DFT results

* CdHgTe2 (P-4m2): PBEsol (remark: without LO-TO splitting) highest Γ-point phonon frequency 146 cm^-1
* I2BrF (C2/m): rVV10 E_form -0.8 eV atom⁻¹
* LuInO2F2 (Pc): SevenNet-0 (machine-learned potential) compression modulus 120 GPa
* In3AlAs3Sb (Pmm2): HSE06 longitudinal acoustic velocity (polycrystalline average) 4.351 km/s, transverse elastic wave velocity in the polycrystal 2.431 km/s, Debye temperature from elastic constants 263.6 K
* LaHfNi2Ge2 (P-3m1), using the LaTiNi2Ge2 cell parameters: HSEsol+SOC calculated energy gap 0.0 eV
* In2S (diindium sulfide) (P-3m1): PBEsol mean atomic volume 24 Å³ per atom
* Au6ZnCu2 (P-1): LDA (remark: doubtful: it includes the strain energy of another functional's geometry) Au2Cu–Au2Zn mixing energy (C2/m endmembers as reference) -20.60 meV/atom
* Ti2PtPdCu2Al2 (P-4m2): SG4 calculated energy gap 0.0 eV